Calculated properties

a-InGaZnO4 at a low density of 5.24 g/cm³, O atom (neighbours Ga at 1.98 Å (which has 5 O), In at 2.19 Å (4 O), In at 2.21 Å (5 O), In at 2.23 Å (5 O); 2.47 Å from the defect) at an O vacancy holding two H (charge 0; as two H on metals; the missing O was bonded to 2 In and 1 Ga; nearest metals Ga at 1.8 Å, In at 2.3 Å, In at 2.4 Å, Ga at 3.2 Å and Ga at 3.4 Å) / r²SCAN ΔSCF (remark: not checked against measurements; a learned potential made the glass) / core-level O 1s binding-energy shift (relative to its element's mean in the defect-free film) 0.36 eV